r²SCAN run on rhombohedral ordered Cd0.8Hg0.2Se (space group R3m) finished: conduction-band effective mass = 0.05 m0
r²SCAN run on (11-20) hexagonal Be2Hf surface (space group P6/mmm), 11.3 Å thick film finished: DOS near E_F (about ±0.2 eV) = 0.818 states/eV per atom
vdW-DF-cx run on orthorhombic Co6Fe3Al2In (space group Immm) finished: DOS near E_F (about ±0.4 eV) = 0.536 states/eV per atom, spin polarization near the Fermi level = -17.25 %, maximum spin magnetic moment on a single atom = 2.751 μ_B
PET-OMat-S+D3(BJ) (machine-learned potential) run on trigonal HgZn2S3 (space group P3m1) finished: E_form = -0.6 eV/atom
HSE run on (100) orthorhombic Sc3CAs surface (space group Cmcm), 5.3 Å thick film (remark: doubtful: it includes the strain energy of another functional's geometry) finished: surface formation energy = 1.8 J/m²
r2SCAN+D3(BJ) run on Pd2S3 (space group Pmmn) finished: lattice parameter a = 5.709 Å, unit cell dimension b = 5.793 Å, c-axis length = 6.369 Å
N12 run on hexagonal Ti4ZnN3 (space group P6_3/mmc), C at the N position (site 2 of 2), with 16.7% carbon finished: DOS near E_F (about ±0.4 eV) = 0.530 states/eV per atom
PET-OMat-S (machine-learned potential) run on hexagonal CoMg7Zn (space group P-6) finished: Hill-averaged shear modulus G_H = 22.27 GPa, E_Hill = 56.94 GPa, maximum phonon frequency at Γ (simulation cell) = 263.1 1/cm, ΔH_mix relative to CoZn8 (P-62m) and CoMg8 (P-62m) = -30.64 meV per atom, Hill-averaged Poisson ratio = 0.278, polycrystalline longitudinal sound velocity = 5.125 km s⁻¹
DFT-LDA run on Ag6SnSb (space group P4/mmm), neutral Sn vacancy, 32-atom cell finished: DOS near E_F (about ±0.4 eV) = 0.305 states/eV per atom
r2SCAN+rVV10 run on orthorhombic iron tetraboride (space group Pnnm) finished: DOS near E_F (about ±0.4 eV) = 0.323 states/eV per atom
GGA-PBEsol run on (11-20) rhombohedral MgHg2ZnS4 surface (space group R3m), 8.0 Å thick film finished: surface formation energy = 0.3 J/m²
GGA-PBEsol run on InGaS2 (space group P21/m), (010) surface, 5.5 Å film finished: calculated minimum direct band gap = 1.426 eV
HSE run on tetragonal Al2CS (space group I-42d), Cl at the S position, 1/10 substitution finished: calculated maximum bandgap in the neighbourhood of the Fermi energy = 2.502 eV, calculated energy separation between the highest filled and lowest empty states = 0.000 eV
HSE run on trigonal CsHgBiF6 (space group P312) finished: calculated minimum direct band gap = 4.961 eV
GGA-PBEsol run on cubic PdIn (space group Pm-3m), Fe at the Pd position, with 6.25% iron finished: lattice parameter a = 3.242 Å, doped-site bond distance d_avg, averaged over the 8 nearest neighbours = 2.774 Å, change in cell volume per atom = -0.540 %
rVV10 run on trigonal ordered In0.875Ga0.125Se (space group P3m1), neutral missing In atom (site 7 of 7), 48-atom simulation cell (remark: doubtful) finished: net magnetic moment of the simulation cell (spin only) = 0.333 μ_B, maximum spin magnetic moment on a single atom = 0.023 μ_B
GGA-PBEsol run on CaYIrZn (space group C2) finished: atomic volume = 22 Å^3/atom
TASK run on monoclinic ordered CdSe0.375Te0.625 (space group Cm), Bi at the Te position (site 2 of 3), 1/10 substitution finished: calculated maximum bandgap in the neighbourhood of the Fermi energy = 1.151 eV, calculated energy separation between the highest filled and lowest empty states = 0.000 eV
HSE run on trigonal Ta3TiC2Sn2 (space group P3m1) finished: DOS near E_F (about ±0.4 eV) = 0.375 states/eV per atom
rVV10 run on triclinic arsenic telluride (space group P-1), Si at the As position, 1/14 substitution finished: energy of substitution = 0.4 eV
GGA-PBEsol run on La2WN4 (space group Fddd) finished: minimum optical phonon frequency ω_min at the Γ point (imaginary modes negative) = 60.67 1/cm
HSE run on cubic ordered Hf0.5Zr0.5Zn2 (space group F-43m) finished: DOS near E_F (about ±0.4 eV) = 0.846 states/eV per atom
PET-OMat-S (machine-learned potential) run on tetragonal Ta8Co (space group I4/mmm) finished: E_form = 0.0 eV/atom
DFT-LDA run on (100) tetragonal La2YNi2B2N3 surface (space group I4/mmm), 3.6 Å thick film finished: work function = 2.8 eV